When the aqueous conversion of [Pb(H2PO4)2(H2O)3] (roughly square pyramidal, singlet, ligand bound by 2 phosphoryl O, protonated at phosphoryl O ×4) to [Pb(H2PO4)2(H2O)2] (seesaw, singlet, ligand bound by 2 phosphoryl O, protonated at phosphoryl O ×4) (balanced by liquid water; ligand, in any protonation state: phosphate) is calculated with LC-ωPBE-D3(BJ)/SMD//B3LYP-D4 with no outer waters (remark: not checked against measurements), the standard Gibbs free energy change at 25 °C is -14.9 kJ mol⁻¹.
We ran ωB97M-V/SMD//B3LYP-D4 with 12 explicit outer waters and a learned potential's vibrations on the aqueous conversion of [Hf(H3SiO4)2(H2O)6]²⁺ (dodecahedral, singlet, ligand bound by 2 O, protonated at O ×6) to [Hf(H3SiO4)2(H2O)5]²⁺ (pentagonal bipyramidal, singlet, ligand bound by 2 O, protonated at O ×6) (balanced by liquid water; ligand, in any protonation state: silicate) (remark: not checked against measurements; unsure by about 10 kJ/mol) and found that its standard Gibbs free energy change at 25 °C is 32.0 kJ mol⁻¹.